Calculated properties

HSE06 run on MnTaO₃F [P1̄] finished: computed energy gap = 4.35 eV
r²SCAN run on YAg₃Pd₄O₁₂ [Im3̄] finished: E_f = -0.80 eV per atom
r²SCAN run on Sc₂MgHfAs₄ [P2/m] finished: ε2^inter(3 eV) = 11, ε2^inter(5 eV) = 9.4
r2SCAN shifted to the HSE06 gap run on AgTaTeO₆ [P3̄1c] finished: no(589 nm) = 2.16, refractive index nc at 589 nm = 1.99
r²SCAN run on Co₂NiPtAl₄ [R3̄m] finished: Co 3d contribution to N(EF) in states per eV per Co atom = 0.25, Ni 3d contribution to N(EF) in states per eV per Ni atom = 0.13, Pt 5d contribution to N(EF) in states per eV per Pt atom = 0.13, Al 3p contribution to N(EF) in states per eV per Al atom = 0.15
r²SCAN run on PuSi₂ [I4₁/amd] finished: mean atoms-in-molecules (AIM) charge on Pu = 1.22 e, mean atoms-in-molecules (AIM) charge on Si = -0.61 e
r2SCAN+rVV10 run on Rb3Y2UTe6 [C2/m] finished: magnetic polarization J = 0.078 T
r²SCAN run on LaPdPtZn₂ [Imm2] finished: principal component of the electric field gradient at the lanthanum site = 4.99 ×10²¹ V/m², lanthanum electric field gradient (EFG) asymmetry parameter = 0.61, magnitude of the La quadrupole coupling constant = 24.8 MHz, highest nuclear quadrupole resonance frequency of lanthanum = 5.11 MHz, principal component of the electric field gradient at the palladium site = 2.92 ×10²¹ V/m², palladium electric field gradient (EFG) asymmetry parameter = 0.56
r2SCAN+rVV10 run on C₂₀H₃₀N₈O₈ [P1̄] finished: stiffness coefficient c44 = 6.5 GPa, stiffness coefficient c55 = 3.4 GPa, stiffness coefficient c66 = 3.5 GPa, stiffness coefficient c14 = 1.8 GPa, stiffness coefficient c15 = -1.7 GPa, stiffness coefficient c16 = 0.2 GPa
r²SCAN run on Sm(IO3)3 [P21/c] finished: closest I–O contact distance = 1.79 Å, closest Sm–O contact distance = 2.31 Å
r²SCAN run on MnFePt₂ [P4/mmm] finished: mean Bader atomic volume of manganese = 10.2 Å3, mean Bader atomic volume of iron = 10.1 Å3, mean Bader atomic volume of platinum = 18.4 Å3
r²SCAN run on HfVSn [P4/nmm] finished: absolute value of the spin moment μS at the V site (SOC included) = 1.61 μB
r2SCAN+rVV10 run on BaLa2Se4 [I-42d] finished: mn* parallel to the (001) plane = 0.73 m0, effective mass of electrons along the crystallographic c axis = 0.85 m0
r²SCAN run on Lu3O2F5 [Pnma] finished: principal component of the electric field gradient at the oxygen site = -0.76 ×10²¹ V/m², oxygen electric field gradient (EFG) asymmetry parameter = 0.28, magnitude of the O quadrupole coupling constant = 0.471 MHz, highest nuclear quadrupole resonance frequency of oxygen = 0.139 MHz
r2SCAN with spin–orbit coupling run on C₆H₁₄Cl₂FeNO₅ [P1̄] finished: MCA constant = 0.15 MJ/m³, magnetocrystalline energy = 0.27 meV per magnetic atom
r²SCAN run on FePtCu [Imm2] finished: net magnetization = 1.18 Bohr magnetons per atom
r²SCAN run on K₄RhIr₃S₈ [R3̄m] finished: mean atoms-in-molecules (AIM) charge on K = 0.79 e, mean atoms-in-molecules (AIM) charge on Rh = 0.58 e, mean atoms-in-molecules (AIM) charge on Ir = 0.56 e, mean atoms-in-molecules (AIM) charge on S = -0.68 e
r²SCAN run on FrCu(SO₄)₂ [P1̄] finished: principal component of the electric field gradient at the sulfur site = -3.89 ×10²¹ V/m², sulfur electric field gradient (EFG) asymmetry parameter = 0.83, magnitude of the S quadrupole coupling constant = 6.53 MHz, highest nuclear quadrupole resonance frequency of sulfur = 3.63 MHz
r2SCAN+rVV10 run on C₁₄H₉IN₄O₂ [P1̄] finished: computed direct gap Eg,dir with spin-orbit coupling included = 1.94 eV
r²SCAN run on Sr2Pd4ZnGe3 [P-4m2] finished: mean atoms-in-molecules (AIM) charge on Sr = 1.42 e, mean atoms-in-molecules (AIM) charge on Pd = -0.72 e, mean atoms-in-molecules (AIM) charge on Zn = 0.24 e, mean atoms-in-molecules (AIM) charge on Ge = -0.06 e
r2SCAN+U run on ZnInVF₆ [C2] finished: stiffness coefficient c11 = 75.7 GPa, stiffness coefficient c12 = 46.1 GPa, stiffness coefficient c13 = 25.3 GPa, stiffness coefficient c22 = 75.5 GPa, stiffness coefficient c23 = 25.2 GPa, stiffness coefficient c33 = 36.6 GPa
r²SCAN run on TiNiIrGa [I-4m2], 193Ir Mössbauer spectrum finished: Ir isomer shift δ (vs. Ir metal) = 0.60 mm/s
r²SCAN run on SrFeGe₂ [P2₁/m] finished: principal component of the electric field gradient at the strontium site = 1.98 ×10²¹ V/m², strontium electric field gradient (EFG) asymmetry parameter = 0.90, magnitude of the Sr quadrupole coupling constant = 14.6 MHz, highest nuclear quadrupole resonance frequency of strontium = 2.26 MHz, principal component of the electric field gradient at the iron site = -4.95 ×10²¹ V/m², iron electric field gradient (EFG) asymmetry parameter = 0.86
r²SCAN run on Fe₃Co₅ [Imm2] finished: shortest Co–Co distance = 2.42 Å, closest Fe–Co contact distance = 2.44 Å